compound & space group & theory & result \\
\hline
NiAgCu$_{2}$ & P4/mmm, no. 123 & PET-OMat-S (machine-learned potential) & E$_{f}$ 0.1 eV/atom \\
ordered In$_{0.5}$Sc$_{0.5}$N & P3m1, no. 156 & DFT (PBE) & m$_{e}$* 0.20 m0 \\